DFT results

PET-OMat-S+D3(BJ) (machine-learned potential) run on AuAsS4 [P-1] finished: Hill-averaged shear modulus G_H = 9.87 GPa, Hill-averaged Young's modulus = 25.14 GPa, polycrystalline Poisson's ratio ν (Hill average) = 0.273
PBEsol run on Al3Ga2N3As2 [C2] finished: Hill-averaged shear modulus G_H = 65.95 GPa, Hill-averaged Young's modulus = 167.9 GPa, highest phonon frequency at q = 0 for the cell used in the calculation = 629.5 cm⁻¹, ΔE_mix vs. C2 Ga5N3As2 and C2 Al5N3As2 = 37.79 meV/atom, polycrystalline Poisson's ratio ν (Hill average) = 0.273, Vickers hardness H_V from an empirical formula = 9.959 GPa
SevenNet-l3i5 (machine-learned potential) run on NbV4Mn5 [P4/mmm] finished: Hill-averaged shear modulus G_H = 47.57 GPa, Hill-averaged Young's modulus = 133.8 GPa, elastic stiffness c11 = 312.4 GPa, elastic stiffness c12 = 201.5 GPa, elastic stiffness c13 = 208.4 GPa, elastic stiffness c33 = 294.5 GPa
PET-MAD-S 1.6 (machine-learned potential) run on Sr2PoS [P4/mmm] finished: Hill-averaged shear modulus G_H = 26.60 GPa, Hill-averaged Young's modulus = 65.42 GPa, ΔE_mix vs. Fm-3m SrPo and Fm-3m SrS = 145.2 meV/atom, polycrystalline Poisson's ratio ν (Hill average) = 0.230, longitudinal wave speed c_L in a polycrystal = 3.850 km s⁻¹, v_t (polycrystal) = 2.280 km s⁻¹
PET-MAD-S 1.6 (machine-learned potential) run on Ga4Al4As6BiSb [Pm] finished: Hill-averaged shear modulus G_H = 35.31 GPa, Hill-averaged Young's modulus = 88.37 GPa, highest phonon frequency at q = 0 for the cell used in the calculation = 372.1 cm⁻¹, ΔE_mix vs. R3m Ga2Al2As3Sb and R3m Ga2Al2As3Bi = 0.412 meV/atom, polycrystalline Poisson's ratio ν (Hill average) = 0.252, longitudinal wave speed c_L in a polycrystal = 4.660 km s⁻¹
EAM (force field) run on Fe9PtPd2 [P-3m1] finished: Hill-averaged shear modulus G_H = 45.44 GPa, Hill-averaged Young's modulus = 123.4 GPa, elastic stiffness c11 = 232.5 GPa, elastic stiffness c12 = 110.8 GPa, elastic stiffness c13 = 90.15 GPa, elastic stiffness c33 = 254.0 GPa
SevenNet-0 (machine-learned potential) run on Ga2BN2As [Imm2] finished: Hill-averaged shear modulus G_H = 23.02 GPa, Hill-averaged Young's modulus = 64.33 GPa, polycrystalline Poisson's ratio ν (Hill average) = 0.397, longitudinal wave speed c_L in a polycrystal = 4.954 km s⁻¹, v_t (polycrystal) = 2.047 km s⁻¹, θ_D from elastic constants = 295.1 K
PET-OMat-S (machine-learned potential) run on La2Sc2Sb2P [I4/mmm] finished: Hill-averaged shear modulus G_H = 31.47 GPa, Hill-averaged Young's modulus = 80.51 GPa, elastic stiffness c11 = 142.5 GPa, elastic stiffness c12 = 21.89 GPa, elastic stiffness c13 = 20.75 GPa, elastic stiffness c33 = 134.8 GPa